With HSE06, we obtain for Ta2MoPt (space group Fm-3m) a formation energy of -0.35 eV atom⁻¹.
Calculations on Sr4As2O (space group I4mm) with LDA (remark: doubtful: it includes the strain energy of another functional's geometry) yield a formation energy of -1.76 eV atom⁻¹.
Calculations on tetragonal O2SbSm2 (space group #139) with SevenNet-l3i5 (machine-learned potential) yield a formation energy of -2.65 eV atom⁻¹.
Calculations on Ni3V2O8 (space group Cmce) with HSE06 yield a formation energy of -2.04 eV atom⁻¹.
With r²SCAN+D3(BJ), we obtain for triclinic Br5CaClLi2Mg (space group #1) (remark: doubtful: it includes the strain energy of another functional's geometry) a formation energy of -2.10 eV atom⁻¹.
Calculations on hexagonal Zr-Au-Cu compound ZrAuCu (space group #187) with MS-PBEl yield a formation energy of -0.47 eV atom⁻¹.
With r²SCAN, we obtain for rhombohedral F6GeHg (space group #148) a formation energy of -2.27 eV atom⁻¹.
With HSE06, we obtain for cubic rubidium cadmium zinc fluoride (Rb2CdZnF6) (space group #225) a formation energy of -2.63 eV atom⁻¹.
Calculations on rhombohedral potassium barium tin iodide (K2BaSnI6) (space group #146) with r²SCAN+SOC yield a formation energy of -1.56 eV atom⁻¹.
With r²SCAN+D3(BJ), we obtain for rhombohedral potassium silver arsenide (K3Ag3As2) (space group #166) a formation energy of -0.43 eV atom⁻¹.
With mBEEF, we obtain for tetragonal yttrium chromium silicide (YCrSi) (space group #129) (remark: not the ground state; doubtful) a formation energy of -0.26 eV atom⁻¹.
Calculations on monoclinic Br2ClI (space group #12) with LDA yield a formation energy of -0.47 eV atom⁻¹.
With r²SCAN+rVV10, we obtain for monoclinic CuS3Si (space group #12) a formation energy of -0.58 eV atom⁻¹.
Calculations on tetragonal Rh-Pt-Sn compound RhPt2Sn (space group #123) with RPA@PBEsol (remark: doubtful: it includes the strain energy of another functional's geometry) yield a formation energy of -0.44 eV atom⁻¹.
With r²SCAN, we obtain for trigonal Be2S5SeZn4 (space group #156) a formation energy of -0.99 eV atom⁻¹.
Calculations on rhombohedral magnesium cadmium mercury sulfide (MgCd3HgS5) (space group #160) with PBEsol yield a formation energy of -0.71 eV atom⁻¹.